Computed values

When In2Pt2LaLi3 (R-3m) is calculated with r2SCAN meta-GGA, the formation energy per atom is -0.70 eV/atom.
We ran r2SCAN meta-GGA on ZnLi7P (P3m1) and found that its formation energy per atom is -0.35 eV/atom.
We ran r2SCAN meta-GGA on LiNiAu6 (Fm-3m) and found that its formation energy per atom is -0.13 eV/atom.
When Cu(NO3)2 (Pmn21) is calculated with r²SCAN+U+rVV10, the formation energy per atom is -0.46 eV/atom. Experimentally, Cu(NO3)2 (phase not stated) has a formation enthalpy of -303 kJ/mol (298 K).
When Li18Cd11In2Sn9S39 (P1) is calculated with r2SCAN meta-GGA, the formation energy per atom is -0.98 eV/atom.
We ran r²SCAN+rVV10 on Bi3Pb2Ti3Cs (P-3m1) and found that its formation energy per atom is -0.30 eV/atom.
When LaTaO4 (Pbcn) is calculated with r2SCAN meta-GGA, the formation energy per atom is -3.52 eV/atom.
We ran r2SCAN meta-GGA on ordered In0.5Ga0.5As (Pmc21) and found that its formation energy per atom is -0.40 eV/atom.
We ran r²SCAN+rVV10 on Sc18NaS21 (P-62m) and found that its formation energy per atom is -2.11 eV/atom.
When NiGeAs (Pmn21) is calculated with r2SCAN meta-GGA, the formation energy per atom is -0.19 eV/atom.
When Ba2ThZrO6 (P21/c) is calculated with r2SCAN meta-GGA, the formation energy per atom is -3.59 eV/atom.
We ran r²SCAN+rVV10 on HgP2 (P63/mmc) and found that its formation energy per atom is 0.04 eV/atom.
When CaTl2O2 (R-3m) is calculated with rev-vdW-DF2, the formation energy per atom is -1.68 eV/atom.
When In31GdO48 (R-3) is calculated with r²SCANh, the formation energy per atom is -1.91 eV/atom.
We ran r²SCAN+rVV10 on Nb2ZrS7 (P21/m) and found that its formation energy per atom is -1.27 eV/atom.
When Mg2Si5C5O4 (P3m1) is calculated with r²SCAN+rVV10, the formation energy per atom is -1.45 eV/atom.